r²SCAN+rVV10 predicts that a bilayer of WSiGeN4 (N-Ge-N-W-N-Si-N from the bottom) on WSi2N4 with its upper layer shifted 5/6 of the cell's long diagonal from AbBcBbA AbBcBbA stacking (sites lettered from the bottom, anions in capitals, strained to a common lattice, AbBcBbA BcCaCcB is at 1/3) (remark: not checked against measurements) has an energy relative to AbBcBbA BcCaCcB stacking of 43.64 meV per unit cell, an interlayer spacing between the facing atomic planes of 3.198 Å and an electrostatic potential step (vacuum above minus below) of 526.9 mV. optB86b-vdW predicts that a bilayer of WSiGeN4 (N-Ge-N-W-N-Si-N from the bottom) on WSiGeN4 (N-Si-N-W-N-Ge-N from the bottom) midway between AbBcBbA BcCaCcB and AbBcBbA CaAbAaC stacking (stacking sequence read from the bottom up, capital letters denote anions) (remark: not checked against measurements) has an energy relative to AbBcBbA BcCaCcB stacking of 12.96 meV per unit cell and an interlayer spacing between the facing atomic planes of 2.971 Å.